Calculated properties

- amorphous InGaZnO4: r2SCAN on r2SCAN+rVV10 cells (remark: a learned potential made the glass) static dielectric constant 12.60, electronic dielectric constant 3.97
- AlN (amorphous): r2SCAN on r2SCAN+rVV10 cells (remark: a learned potential made the glass) static dielectric constant 9.71, electronic dielectric constant 4.26
- organosilicate glass (SiCOH) with CH2 as a quarter of its bridges: r2SCAN on r2SCAN+rVV10 cells (remark: the glass is a bond-switching model) static dielectric constant 3.51, electronic dielectric constant 2.25